Computed values

Mg3Hf2TiIr3Ga3 (space group Imm2) (+3.6% biaxial strain in the (001) plane, other dimensions held) was studied in DFT (PBEsol), where its lowest optical phonon at the zone centre (negative if imaginary) equals 48.44 cm⁻¹.
AgTlTe (space group Pnma) (+1.6% biaxial strain in the (001) plane, other dimensions held) was studied in DFT (r2SCAN), where its energy relative to the unstrained cell equals 3.595 meV/atom and its mean in-plane stress, positive in tension equals 1.208 GPa.
Within BEEF-vdW, Ru₄NiPt₃P₄ (space group P-43m, no. 215) is found to have an energy of formation of -0.43 eV per atom.
Sc₄BiSb₃S₄ (space group I4mm, no. 107) was studied in PET-OMat-S (machine-learned potential) (remark: without LO-TO splitting), where its top optical phonon equals 292 cm⁻¹.
Ru₅RhAl₆ (space group P4/mmm, no. 123) was studied in PET-OMat-S (machine-learned potential) (remark: without LO-TO splitting), where its top optical phonon equals 349 cm⁻¹.
Fr₂Ga₂Bi₂O (space group C2/m, no. 12) was studied in DFT (r2SCAN), where its volume equals 33.7 Å³ per atom.
Within OFR2, AuCd-type MoPt is found to have a density of states within about 0.2 eV of the Fermi level of 0.710 states/eV per atom and a mean Fermi velocity of 3.793 10⁵ m/s.
Within MGGAC, ordered RbCl₀.₂I₀.₈ (space group Immm, no. 71) is found to have a mean electron mass of 0.41 electron masses.
Within SevenNet-l3i5 (machine-learned potential), TaW2Nb (space group C2/m) is found to have a lowest optical phonon at the zone centre (negative if imaginary) of 91.62 cm⁻¹.
HfSnS₃Se (space group Cm, no. 8) was studied in rev-vdW-DF2, where its volume equals 23.4 Å³ per atom.
Li₂CdI₄ (space group P-42m, no. 111) (-1.2% biaxial strain in the (001) plane) was studied in DFT (r2SCAN), where its lattice constant a equals 6.372 Å, its lattice constant c equals 6.358 Å, its density equals 4.077 g/cm³, its mean distance to the nearest neighbour equals 2.776 Å, its shortest distance from I to its first shell of neighbours equals 2.769 Å and its longest distance from I to its first shell of neighbours equals 2.818 Å.
Zr₃AgZn₂ (space group P4/mmm, no. 123) was studied in PET-MAD-S 1.6 (machine-learned potential), where its elastic constant C44 equals 54.71 GPa, its Poisson's ratio (Hill average) equals 0.396, its longitudinal speed of sound in a polycrystal equals 4.288 km/s, its transverse speed of sound in a polycrystal equals 1.778 km/s and its elastic Debye temperature equals 224.9 K.